Computed values

SnHgSeTe [#38]; rVV10; formation energy -0.12 eV/atom
Ir-Co compound IrCo3 [#44], biaxial ε∥ = +0.8%, (001) plane; HSE; density of states within about 0.2 eV of the Fermi level 0.357 states/eV per atom; spin polarisation near the Fermi level -22.18 %; largest spin moment on one atom 2.115 μB
IBr3 [P-1], at 4 GPa; HSE06+D3; lattice constant a 5.366 Å; lattice constant b 5.718 Å; lattice constant c 8.321 Å; density 5.234 g/cm³; mean distance to the nearest neighbour 2.580 Å; shortest distance from I to its first shell of neighbours 2.490 Å
Hf2Nb2Ge3 (hafnium niobium germanide) [#166]; MACE-MPA-0 (machine-learned potential); volume 19.5 Å³/atom